Mg3TeO6 [R-3] (temperature: 300, mass of: Te, mass: 27.0) was studied in Boltzmann equation in r2SCAN, with Te's mass set to 27, where its share of κ_lat due to interband phonon tunnelling at 300 K (r2SCAN, Boltzmann equation, mass substitution on one element) equals 8.00 %, its 4-phonon to total scattering rate ratio τ_4ph⁻¹/τ_tot⁻¹ for heat-carrying modes with one element's mass rescaled (phonon BTE, r2SCAN, 300 K) equals 7.1 %, its phonon MFP at 50% κL accumulation at 300 K from the r2SCAN BTE with the atomic mass of one element modified equals 37.0 nm, its κph,a (300 K, r2SCAN BTE, modified mass for one atomic species) equals 9.23 W/(m K), its b-direction κph at 300 K from the Peierls–Boltzmann equation at the r²SCAN level, with one element assigned a different atomic mass equals 9.23 W/(m K) and its κph ∥ c (300 K, phonon BTE, DFT-r2SCAN, modified mass for one element) equals 9.23 W/(m K).